DFT results

## ScRuB4 (Pbam)
r2SCAN results
absorption of a small sphere in water (400 to 700 nm): 11 μm²/μm³
absorption of a small sphere in water (700 to 1350 nm): 5.6 μm²/μm³

## V$_{5}$C$_{2}$ (C2/c, No. 15)
r2SCAN results
absorption of a small sphere in water (400 to 700 nm): 11 μm²/μm³
absorption of a small sphere in water (700 to 1350 nm): 3.6 μm²/μm³

## Y$_{2}$RhAuC (P4/mmm, No. 123)
r2SCAN results
absorption of a small sphere in water (400 to 700 nm): 19 μm²/μm³
absorption of a small sphere in water (700 to 1350 nm): 7.5 μm²/μm³

## ReB2-type osmium diboride
r2SCAN results
absorption of a small sphere in water (400 to 700 nm): 11 μm²/μm³
absorption of a small sphere in water (700 to 1350 nm): 6.3 μm²/μm³

## MgNi$_{4}$Cu (F$\bar{4}$3m, No. 216)
r2SCAN results
absorption of a small sphere in water (400 to 700 nm): 18 μm²/μm³
absorption of a small sphere in water (700 to 1350 nm): 4.4 μm²/μm³

## mercury selenide (Pmmn, No. 59)
r²SCAN+rVV10 results
absorption of a small sphere in water (400 to 700 nm): 11 μm²/μm³
absorption of a small sphere in water (700 to 1350 nm): 2.0 μm²/μm³

## NiPtGe$_{2}$ (P2$_{1}$/m, No. 11)
r2SCAN results
absorption of a small sphere in water (400 to 700 nm): 12 μm²/μm³
absorption of a small sphere in water (700 to 1350 nm): 5.7 μm²/μm³

## Sc$_{2}$NiPdGa$_{4}$ (Amm2, No. 38)
r2SCAN results
absorption of a small sphere in water (400 to 700 nm): 15 μm²/μm³
absorption of a small sphere in water (700 to 1350 nm): 5.4 μm²/μm³

## MnAu$_{3}$Zn$_{4}$ (I4/mmm, No. 139)
r2SCAN results
absorption of a small sphere in water (400 to 700 nm): 14 μm²/μm³
absorption of a small sphere in water (700 to 1350 nm): 4.8 μm²/μm³

## SrAu$_{3}$Si$_{2}$ (C2/m, No. 12)
r2SCAN results
absorption of a small sphere in water (400 to 700 nm): 21 μm²/μm³
absorption of a small sphere in water (700 to 1350 nm): 5.9 μm²/μm³

## Y$_{3}$Pd$_{4}$Ge$_{4}$ (Immm, No. 71)
r2SCAN results
absorption of a small sphere in water (400 to 700 nm): 13 μm²/μm³
absorption of a small sphere in water (700 to 1350 nm): 5.9 μm²/μm³

## Li2SrZn2Ge2 (R-3m)
r2SCAN results
absorption of a small sphere in water (400 to 700 nm): 11 μm²/μm³
absorption of a small sphere in water (700 to 1350 nm): 3.9 μm²/μm³

## BaRu$_{2}$Ge$_{2}$ (Fddd, No. 70)
r2SCAN results
absorption of a small sphere in water (400 to 700 nm): 17 μm²/μm³
absorption of a small sphere in water (700 to 1350 nm): 6.4 μm²/μm³

## LaIr$_{3}$AuB (P6/mmm, No. 191)
r2SCAN results
absorption of a small sphere in water (400 to 700 nm): 16 μm²/μm³
absorption of a small sphere in water (700 to 1350 nm): 4.3 μm²/μm³

## YTaFe$_{2}$ (P4/mmm, No. 123)
r2SCAN results
absorption of a small sphere in water (400 to 700 nm): 14 μm²/μm³
absorption of a small sphere in water (700 to 1350 nm): 5.8 μm²/μm³

## RhCuAg (P4/nmm, No. 129)
r2SCAN results
absorption of a small sphere in water (400 to 700 nm): 14 μm²/μm³
absorption of a small sphere in water (700 to 1350 nm): 2.8 μm²/μm³

## La$_{2}$Pd$_{5}$Ga$_{3}$ (Ibam, No. 72)
r2SCAN results
absorption of a small sphere in water (400 to 700 nm): 20 μm²/μm³
absorption of a small sphere in water (700 to 1350 nm): 5.5 μm²/μm³

## CaPt$_{2}$GaGe (P4/nmm, No. 129)
r2SCAN results
absorption of a small sphere in water (400 to 700 nm): 27 μm²/μm³
absorption of a small sphere in water (700 to 1350 nm): 3.5 μm²/μm³

## KRh2As2 (I4/mmm)
r2SCAN results
absorption of a small sphere in water (400 to 700 nm): 14 μm²/μm³
absorption of a small sphere in water (700 to 1350 nm): 8.1 μm²/μm³

## CaMg$_{3}$Ge$_{2}$ (C2/m, No. 12)
r2SCAN results
absorption of a small sphere in water (400 to 700 nm): 10 μm²/μm³
absorption of a small sphere in water (700 to 1350 nm): 3.1 μm²/μm³

## AgGa$_{2}$Te$_{4}$ (P$\bar{4}$2m, No. 111)
r²SCAN+rVV10 results
absorption of a small sphere in water (400 to 700 nm): 6.0 μm²/μm³
absorption of a small sphere in water (700 to 1350 nm): 10 μm²/μm³

## CaHfSe$_{3}$ (P6$_{3}$/mmc, No. 194)
r²SCAN+rVV10 results
absorption of a small sphere in water (400 to 700 nm): 8.5 μm²/μm³
absorption of a small sphere in water (700 to 1350 nm): 4.7 μm²/μm³

## CeY$_{3}$Ru$_{3}$ (R3m, No. 160)
r2SCAN results
absorption of a small sphere in water (400 to 700 nm): 12 μm²/μm³
absorption of a small sphere in water (700 to 1350 nm): 4.4 μm²/μm³

## SmB2C2 (P4/mbm)
r2SCAN results
absorption of a small sphere in water (400 to 700 nm): 22 μm²/μm³
absorption of a small sphere in water (700 to 1350 nm): 17 μm²/μm³

## Sc$_{4}$Rh$_{12}$P (Im$\bar{3}$m, No. 229)
r2SCAN results
absorption of a small sphere in water (400 to 700 nm): 13 μm²/μm³
absorption of a small sphere in water (700 to 1350 nm): 4.2 μm²/μm³

## La$_{2}$Ru$_{12}$Si$_{7}$ (P$\bar{6}$, No. 174)
r2SCAN results
absorption of a small sphere in water (400 to 700 nm): 14 μm²/μm³
absorption of a small sphere in water (700 to 1350 nm): 4.7 μm²/μm³

## ordered RuTe$_{1.5}$Se$_{0.5}$ (Pm, No. 6)
r²SCAN+rVV10 results
absorption of a small sphere in water (400 to 700 nm): 11 μm²/μm³
absorption of a small sphere in water (700 to 1350 nm): 3.3 μm²/μm³

## Ni$_{2}$PtZn$_{4}$ (I4/mmm, No. 139)
r2SCAN results
absorption of a small sphere in water (400 to 700 nm): 25 μm²/μm³
absorption of a small sphere in water (700 to 1350 nm): 4.0 μm²/μm³

## Zr2Ni2Cu (P4/mbm)
r2SCAN results
absorption of a small sphere in water (400 to 700 nm): 13 μm²/μm³
absorption of a small sphere in water (700 to 1350 nm): 5.3 μm²/μm³

## V$_{11}$Pt (Immm, No. 71)
r2SCAN results
absorption of a small sphere in water (400 to 700 nm): 11 μm²/μm³
absorption of a small sphere in water (700 to 1350 nm): 4.0 μm²/μm³

## Ba$_{2}$Pd$_{2}$Zn$_{3}$ (C2/m, No. 12)
r2SCAN results
absorption of a small sphere in water (400 to 700 nm): 24 μm²/μm³
absorption of a small sphere in water (700 to 1350 nm): 6.2 μm²/μm³

## Sc$_{5}$Ga$_{3}$ (P6$_{3}$/mcm, No. 193)
r2SCAN results
absorption of a small sphere in water (400 to 700 nm): 23 μm²/μm³
absorption of a small sphere in water (700 to 1350 nm): 5.9 μm²/μm³